DFT results

crystal, space group, functional, mean electron effective mass [m_e]
rhombohedral BaCdAsI, No. 166, r2SCAN+rVV10, 0.17
triclinic Na4Ni5O10, No. 2, r2SCAN+U, 7.70